First-principles data

v2-sregTM predicts that Na2AgAuTe2 in P-6m2 has a near-Fermi-level density of states (DOS, window half-width ≈ 0.4 eV) of 0.038 states/eV per atom.

GGA-PBEsol predicts that LiScPdGe in P4/nmm (remark: doubtful) has a near-Fermi-level density of states (DOS, window half-width ≈ 0.4 eV) of 0.444 states/eV per atom.

r²SCAN predicts that AgIn2AsS4 in Pmn2_1 has a near-Fermi-level density of states (DOS, window half-width ≈ 0.4 eV) of 0.214 states/eV per atom.

LDA predicts that Pt2S2SeTe in P1 (P1 order with 50% unlike pairs) has a near-Fermi-level density of states (DOS, window half-width ≈ 0.4 eV) of 0.290 states/eV per atom.